Calculated properties

r2SCAN predicts that Ti5NiZn4 (P4/mmm) has a R at λ = 450 nm of 51 %, a R at λ = 550 nm of 49 %, a R at λ = 633 nm of 50 % and a R at λ = 650 nm of 50 %. r2SCAN predicts that BaCuSn4 (Cmcm) has a R at λ = 450 nm of 67 %, a R at λ = 550 nm of 69 %, a R at λ = 633 nm of 71 % and a R at λ = 650 nm of 71 %. r2SCAN gives Y2Sc3 (I4/mmm, No. 139) a R at λ = 450 nm of 44 %, a R at λ = 550 nm of 50 %, a R at λ = 633 nm of 54 % and a R at λ = 650 nm of 56 %. r2SCAN predicts that NpSi3 (Pm-3m, No. 221) has a R at λ = 450 nm of 56 %, a R at λ = 550 nm of 68 %, a R at λ = 633 nm of 71 % and a R at λ = 650 nm of 70 %. r²SCAN+rVV10 predicts that La2PtAs (Cmcm, No. 63) has a R at λ = 450 nm of 42 %, a R at λ = 550 nm of 42 %, a R at λ = 633 nm of 44 % and a R at λ = 650 nm of 44 %. r2SCAN predicts that HfPdPtCu (I-4m2) has a R at λ = 450 nm of 54 %, a R at λ = 550 nm of 49 %, a R at λ = 633 nm of 52 % and a R at λ = 650 nm of 53 %. r2SCAN gives CaYZn3 (Cmcm, No. 63) a R at λ = 450 nm of 52 %, a R at λ = 550 nm of 67 %, a R at λ = 633 nm of 72 % and a R at λ = 650 nm of 72 %. r2SCAN predicts that Cu5Si (P4/mmm) has a R at λ = 450 nm of 63 %, a R at λ = 550 nm of 68 %, a R at λ = 633 nm of 70 % and a R at λ = 650 nm of 71 %.